Simulation summary

Sm₂CuGe₂O₈ (Cm) | r2SCAN | bulk modulus 108 GPa
Cs₁₂Pb₁₁CrBr₂₄Cl₁₂ (P1̄) | r2SCAN | bulk modulus 19 GPa
Pd₇Te (Fm3̄m) | r2SCAN | bulk modulus 168 GPa
FeIr₄ (I4/m) | r2SCAN+rVV10 | bulk modulus 331 GPa